Computed values

| crystal | case | method | remark | result |
|---|---|---|---|---|
| non-polar orthorhombic (Pbcn) HfO2 with Sr on 3.12% of the cation sites, compensating vacancies on 1.56% of the O sites and uncompensated vacancies on 1.56% of the O sites | stress-free, one quasi-random Hf31SrO62 cell | r2SCAN+rVV10 | - | V per cation 36.31 Å^3 |
| amorphous InGaZnO4 (cooled at 3 K/ps) | interstitial H (charge 0; as H on metal; nearest metals Zn at 1.8 Å, Ga at 2.1 Å, Ga at 2.4 Å, Ga at 2.6 Å and Ga at 3.3 Å) | HSE | not checked against measurements; a learned potential made the glass; the structure isn't a minimum in HSE06 | formation energy of this charge state above the mean of its two neighbours, positive if never stable, hydride only at -1 2.33 eV |